When Ag2Br6Tc (R-3, No. 148) is calculated with rVV10, the elastic constant C33 is 32.86 GPa, the elastic constant C44 is 10.10 GPa and the Poisson's ratio (Hill average) is 0.325. When Ag2BeSiTe4 (I-4, No. 82) is calculated with GGA-PBEsol, the elastic constant C33 is 66.26 GPa, the elastic constant C44 is 27.53 GPa, the median energy of the optical transitions is 3.511 eV, the Poisson's ratio (Hill average) is 0.327, the longitudinal speed of sound in a polycrystal is 3.743 km/s and the transverse speed of sound in a polycrystal is 1.897 km/s. When In2IrMg4Ni (P-6m2, No. 187) is calculated with GGA-PBEsol, the elastic constant C33 is 126.3 GPa, the elastic constant C44 is 26.10 GPa and the Poisson's ratio (Hill average) is 0.341. We ran r²SCAN on Sc2GeO5 (I41/amd) and found that its elastic constant C33 is 197.0 GPa, its elastic constant C44 is 81.39 GPa, its Poisson's ratio (Hill average) is 0.288, its longitudinal speed of sound in a polycrystal is 8.470 km/s, its transverse speed of sound in a polycrystal is 4.623 km/s and its elastic Debye temperature is 648.6 K. We ran GGA-PBEsol on InGaF6 (R-3) and found that its elastic constant C33 is 87.85 GPa, its elastic constant C44 is 48.73 GPa, its Poisson's ratio (Hill average) is 0.079, its longitudinal speed of sound in a polycrystal is 3.769 km/s, its transverse speed of sound in a polycrystal is 2.549 km/s and its elastic Debye temperature is 349.4 K. When BaNiGa3 (I4mm) is calculated with GGA-PBEsol, the elastic constant C33 is 103.0 GPa, the elastic constant C44 is 40.62 GPa, the Poisson's ratio (Hill average) is 0.299, the longitudinal speed of sound in a polycrystal is 4.017 km/s, the transverse speed of sound in a polycrystal is 2.149 km/s and the elastic Debye temperature is 262.9 K. When HfS6SnTi (R3, No. 146) is calculated with rVV10, the elastic constant C33 is 37.94 GPa, the elastic constant C44 is 8.88 GPa and the Poisson's ratio (Hill average) is 0.271. When Sn2PtS3Se3 (P3m1) is calculated with PBEsol+D3(BJ) (remark: doubtful: it relaxed to a cell whose proportions differ from the given one's by over 8%), the elastic constant C33 is 47.82 GPa, the elastic constant C44 is 20.17 GPa and the Poisson's ratio (Hill average) is 0.285. We ran GGA-PBEsol on RuTi5 (P4/mmm, No. 123) and found that its elastic constant C33 is 167.1 GPa, its elastic constant C44 is 74.30 GPa, its Poisson's ratio (Hill average) is 0.307, its longitudinal speed of sound in a polycrystal is 6.063 km/s, its transverse speed of sound in a polycrystal is 3.197 km/s and its elastic Debye temperature is 424.6 K. When Y2Zn2Al (P4/mbm) is calculated with GGA-PBEsol, the elastic constant C33 is 104.1 GPa, the elastic constant C44 is 53.33 GPa, the Poisson's ratio (Hill average) is 0.280, the longitudinal speed of sound in a polycrystal is 4.760 km/s, the transverse speed of sound in a polycrystal is 2.631 km/s and the elastic Debye temperature is 316.7 K. We ran GGA-PBEsol on Ca2NiAgC (P4/mmm) and found that its elastic constant C33 is 280.2 GPa, its elastic constant C44 is 24.26 GPa and its Poisson's ratio (Hill average) is 0.267. We ran GGA-PBEsol on SrAu2ZnSn (I-4m2) and found that its elastic constant C33 is 101.1 GPa, its elastic constant C44 is 24.54 GPa, its Poisson's ratio (Hill average) is 0.396, its longitudinal speed of sound in a polycrystal is 3.108 km/s, its transverse speed of sound in a polycrystal is 1.288 km/s and its elastic Debye temperature is 153.4 K. We ran GGA-PBEsol on AuSiY (P-62m, No. 189) and found that its elastic constant C33 is 186.7 GPa, its elastic constant C44 is 72.76 GPa, its Poisson's ratio (Hill average) is 0.283, its longitudinal speed of sound in a polycrystal is 4.599 km/s, its transverse speed of sound in a polycrystal is 2.531 km/s and its elastic Debye temperature is 314.8 K. When GeIr2SiTi2 (P-6m2, No. 187) is calculated with GGA-PBEsol, the elastic constant C33 is 372.8 GPa, the elastic constant C44 is 69.54 GPa, the highest zone-centre vibration of the computed cell is 350.7 cm⁻¹, the Poisson's ratio (Hill average) is 0.320, the longitudinal speed of sound in a polycrystal is 5.517 km/s and the transverse speed of sound in a polycrystal is 2.841 km/s. We ran GGA-PBEsol on Al3Pd4Zr (R-3m, No. 166) and found that its elastic constant C33 is 139.6 GPa, its elastic constant C44 is 49.41 GPa, its Poisson's ratio (Hill average) is 0.376, its longitudinal speed of sound in a polycrystal is 5.015 km/s, its transverse speed of sound in a polycrystal is 2.236 km/s and its elastic Debye temperature is 302.3 K. We ran GGA-PBEsol on LaMgPt (P4/nmm, No. 129) and found that its elastic constant C33 is 89.41 GPa, its elastic constant C44 is 23.70 GPa, its Poisson's ratio (Hill average) is 0.396, its longitudinal speed of sound in a polycrystal is 3.424 km/s, its transverse speed of sound in a polycrystal is 1.421 km/s and its elastic Debye temperature is 168.6 K. When Co2CuTi2 (P4/mbm, No. 127) is calculated with GGA-PBEsol, the elastic constant C33 is 255.5 GPa, the elastic constant C44 is 70.01 GPa, the Poisson's ratio (Hill average) is 0.338, the longitudinal speed of sound in a polycrystal is 6.036 km/s, the transverse speed of sound in a polycrystal is 2.986 km/s and the elastic Debye temperature is 427.3 K. We ran GGA-PBEsol on Mo2Ta5 (I4/mmm, No. 139) and found that its elastic constant C33 is 319.5 GPa, its elastic constant C44 is 58.38 GPa, its Poisson's ratio (Hill average) is 0.365, its longitudinal speed of sound in a polycrystal is 4.527 km/s, its transverse speed of sound in a polycrystal is 2.088 km/s and its elastic Debye temperature is 273.0 K. When InPd2Sr (P6_3/mmc, No. 194) is calculated with GGA-PBEsol, the elastic constant C33 is 52.90 GPa, the elastic constant C44 is 17.97 GPa, the Poisson's ratio (Hill average) is 0.278, the longitudinal speed of sound in a polycrystal is 3.336 km/s, the transverse speed of sound in a polycrystal is 1.850 km/s and the elastic Debye temperature is 215.9 K. We ran GAM on BCLi (P-6m2, No. 187) and found that its elastic constant C33 is 200.8 GPa, its elastic constant C44 is 35.98 GPa and its Poisson's ratio (Hill average) is 0.184. We ran GGA-PBEsol on W2MoCrN4 (P-6m2) and found that its elastic constant C33 is 840.8 GPa, its elastic constant C44 is 217.8 GPa, its Poisson's ratio (Hill average) is 0.258, its longitudinal speed of sound in a polycrystal is 7.418 km/s, its transverse speed of sound in a polycrystal is 4.236 km/s and its elastic Debye temperature is 663.4 K. We ran GGA-PBEsol on GeIn2STe2 (P3m1, No. 156) and found that its elastic constant C33 is 58.83 GPa, its elastic constant C44 is 14.25 GPa, its Poisson's ratio (Hill average) is 0.365, its longitudinal speed of sound in a polycrystal is 3.341 km/s, its transverse speed of sound in a polycrystal is 1.542 km/s and its elastic Debye temperature is 175.5 K. We ran GGA-PBEsol on In2SnTi5 (I4/mmm, No. 139) and found that its elastic constant C33 is 166.4 GPa, its elastic constant C44 is 88.41 GPa, its Poisson's ratio (Hill average) is 0.283, its longitudinal speed of sound in a polycrystal is 5.350 km/s, its transverse speed of sound in a polycrystal is 2.944 km/s and its elastic Debye temperature is 373.2 K. We ran GGA-PBEsol on V2Co2Zn (P4/mbm) and found that its elastic constant C33 is 304.1 GPa, its elastic constant C44 is 78.72 GPa, its Poisson's ratio (Hill average) is 0.353, its longitudinal speed of sound in a polycrystal is 6.115 km/s, its transverse speed of sound in a polycrystal is 2.912 km/s and its elastic Debye temperature is 426.1 K. We ran GGA-PBEsol on O8ScSi2Ta (I-4m2, No. 119) and found that its elastic constant C33 is 492.3 GPa, its elastic constant C44 is 110.9 GPa, its Poisson's ratio (Hill average) is 0.294, its longitudinal speed of sound in a polycrystal is 8.343 km/s, its transverse speed of sound in a polycrystal is 4.506 km/s and its elastic Debye temperature is 686.4 K. When Pt6SiY2 (R-3m, No. 166) is calculated with GGA-PBEsol, the elastic constant C33 is 267.5 GPa, the elastic constant C44 is 53.20 GPa, the Poisson's ratio (Hill average) is 0.345, the longitudinal speed of sound in a polycrystal is 4.356 km/s, the transverse speed of sound in a polycrystal is 2.121 km/s and the elastic Debye temperature is 274.6 K. We ran HSE12s on RuTe2Zr6 (P-62m, No. 189) and found that its elastic constant C33 is 194.6 GPa, its elastic constant C44 is 82.55 GPa, its Poisson's ratio (Hill average) is 0.270, its longitudinal speed of sound in a polycrystal is 5.298 km/s, its transverse speed of sound in a polycrystal is 2.976 km/s and its elastic Debye temperature is 355.3 K. We ran GGA-PBEsol on Ru7Rh2Pt5 (P3m1) and found that its elastic constant C33 is 483.9 GPa, its elastic constant C44 is 60.14 GPa and its Poisson's ratio (Hill average) is 0.348. When BeZnSiGeAs4 (I-4) is calculated with r²SCAN, the elastic constant C33 is 129.0 GPa, the elastic constant C44 is 66.35 GPa, the highest zone-centre vibration of the computed cell is 508.2 cm⁻¹, the Poisson's ratio (Hill average) is 0.223, the longitudinal speed of sound in a polycrystal is 5.576 km/s and the transverse speed of sound in a polycrystal is 3.329 km/s. We ran GGA-PBEsol on Zr6C2N (P42/mnm) and found that its elastic constant C33 is 319.8 GPa, its elastic constant C44 is 96.56 GPa, its Poisson's ratio (Hill average) is 0.276, its longitudinal speed of sound in a polycrystal is 6.654 km/s, its transverse speed of sound in a polycrystal is 3.699 km/s and its elastic Debye temperature is 483.3 K. When AuLa3Zn2 (P4/mmm, No. 123) is calculated with GGA-PBEsol, the elastic constant C33 is 74.68 GPa, the elastic constant C44 is 29.73 GPa, the Poisson's ratio (Hill average) is 0.329, the longitudinal speed of sound in a polycrystal is 3.313 km/s, the transverse speed of sound in a polycrystal is 1.671 km/s and the elastic Debye temperature is 190.0 K. When IrNi2 (I4/mmm, No. 139) is calculated with HISS, the elastic constant C33 is 295.8 GPa, the elastic constant C44 is 205.1 GPa and the Poisson's ratio (Hill average) is 0.315.